Simulation summary

Crystal  Symmetry  Method  Remark  Energy of formation [eV per atom]
HfSi2N4  Pm  WC  doubtful: it includes the strain energy of another functional's geometry  -1.33